DFT results

r2SCAN+rVV10 run on CaSe3Sr2 (P-3m1) finished: electron band mass = 0.39 m₀